Calculated properties

Task: estimate the DFT (r2SCAN) result for ScNiRuGa in F-43m.
Answer: C11 257 GPa, C12 123 GPa and C44 86.9 GPa

Q: What does DFT (r2SCAN) give for Ca2PtGe2 in C2/m?
A: The C44 is 45.8 GPa, the C55 is 41.4 GPa, the C66 is 40.8 GPa, the C15 is -6.1 GPa, the C25 is 7.4 GPa and the C35 is 3.6 GPa.

Q: What does DFT (r2SCAN) give for Ba2Pd6ZnGe in C2/m?
A: The C44 is 29.7 GPa, the C55 is 25.3 GPa, the C66 is 35.9 GPa, the C15 is -3.9 GPa, the C25 is -14.6 GPa and the C35 is -4.9 GPa.

Task: estimate the DFT (r2SCAN) result for Mo5TaW4 in P4/mmm.
Answer: C11 510 GPa, C12 172 GPa, C13 175 GPa, C33 502 GPa, C44 117 GPa and C66 118 GPa

Q: What does r2SCAN+rVV10 give for C2H8MnN10 in P21?
A: The C11 is 43.3 GPa, the C12 is 18.1 GPa, the C13 is 14.3 GPa, the C22 is 41.6 GPa, the C23 is 14.4 GPa and the C33 is 30.9 GPa.

Task: estimate the r2SCAN+rVV10 result for C12H12BN8Tl in P-1.
Answer: C45 0.1 GPa, C46 -1.5 GPa and C56 -0.9 GPa

Task: estimate the r2SCAN+rVV10 result for C24H16Cl4Cu2FeN8 in P-1.
Answer: C24 -5.3 GPa, C25 -0.1 GPa, C26 2.7 GPa, C34 -1.8 GPa, C35 5.1 GPa and C36 1.4 GPa

Task: estimate the r2SCAN+U result for O20VZr9 in P1.
Answer: C24 21.1 GPa, C25 -17.7 GPa, C26 -35.4 GPa, C34 9.8 GPa, C35 68.4 GPa and C36 -8.8 GPa

Q: What does DFT (r2SCAN) give for CoLaSi2 in R-3m?
A: The C11 is 231 GPa, the C12 is 97.1 GPa, the C13 is 67.3 GPa, the C33 is 185 GPa, the C44 is 75.1 GPa and the C14 is 36.8 GPa.

Task: estimate the DFT (r2SCAN) result for CuLa2Ni3Si4 in P-4m2.
Answer: C11 233 GPa, C12 53.3 GPa, C13 94.7 GPa, C33 191 GPa, C44 91.1 GPa and C66 49.0 GPa

Q: What does DFT (r2SCAN) give for InMg5Sc6 in Cmmm?
A: The C44 is 63.2 GPa, the C55 is 63.5 GPa and the C66 is 11.5 GPa.

Q: What does r2SCAN+rVV10 give for MnIn2SeS3 in P1?
A: The C45 is -0.4 GPa, the C46 is 0.1 GPa and the C56 is 0.4 GPa.

Q: What does r2SCAN+rVV10 give for CoCs2S2 in Ibam?
A: The C11 is 35.6 GPa, the C12 is 17.5 GPa, the C13 is 15.9 GPa, the C22 is 46.0 GPa, the C23 is 12.1 GPa and the C33 is 64.5 GPa.

Task: estimate the r2SCAN+rVV10 result for La8As3PSe4 in R-3m.
Answer: C11 129 GPa, C12 39.5 GPa, C13 56.0 GPa, C33 107 GPa, C44 60.5 GPa and C14 -23.7 GPa

Q: What does r2SCAN+rVV10 give for C7H8N2O4S in P-1?
A: The C24 is 0.7 GPa, the C25 is 2.1 GPa, the C26 is 4.6 GPa, the C34 is -1.5 GPa, the C35 is 8.3 GPa and the C36 is -0.9 GPa.

Task: estimate the DFT (r2SCAN) result for CsF10O6Re3 in P-1.
Answer: C45 0.9 GPa, C46 -0.2 GPa and C56 0.6 GPa

Q: What does DFT (r2SCAN) give for Ti8GeSi7 in P-1?
A: The C45 is -26.5 GPa, the C46 is 0.0 GPa and the C56 is 0.1 GPa.

Q: What does r2SCAN+U give for pyrochlore Mn2O7Tm2?
A: The C11 is 387 GPa, the C12 is 132 GPa and the C44 is 129 GPa.

Q: What does DFT (r2SCAN) give for MnAl in Pmma?
A: The C44 is 91.1 GPa, the C55 is 56.7 GPa and the C66 is 92.1 GPa.

Task: estimate the DFT (r2SCAN) result for Ag5Mg2 in C2/c.
Answer: C11 121 GPa, C12 61.7 GPa, C13 68.5 GPa, C22 130 GPa, C23 63.6 GPa and C33 118 GPa

Q: What does DFT (r2SCAN) give for Gd2O11Ti4 in C2/c?
A: The C44 is 79.6 GPa, the C55 is 80.2 GPa, the C66 is 65.9 GPa, the C15 is 15.7 GPa, the C25 is -7.4 GPa and the C35 is -5.5 GPa.

Task: estimate the DFT (r2SCAN) result for AlAuPdPt in P4mm.
Answer: C11 256 GPa, C12 137 GPa, C13 156 GPa, C33 220 GPa, C44 60.9 GPa and C66 47.5 GPa

Task: estimate the r2SCAN+rVV10 result for As3BiSe2Y6 in C2/m.
Answer: C11 178 GPa, C12 26.1 GPa, C13 31.9 GPa, C22 146 GPa, C23 66.8 GPa and C33 138 GPa

Task: estimate the DFT (r2SCAN) result for Co3Nb2Ru3 in Pmmm.
Answer: C44 143 GPa, C55 161 GPa and C66 166 GPa